Computed values

OFR2 predicts that hexagonal Al1 B16 Ga7 (space group P6/mmm, no. 191) (remark: doubtful: it includes the strain energy of another functional's geometry) has an enthalpy of formation of 0.34 eV atom⁻¹.
PET-OMat-S (machine-learned potential) predicts that tetragonal Ge4 Ni1 Ru1 (space group I4/mcm, no. 140) has a bulk modulus B0 of 123 GPa.